## (100)-oriented Sr2HfTe4 surface (space group Pbam), 8.2 Å thick film
PBEsol results
ionisation energy: 4.49 eV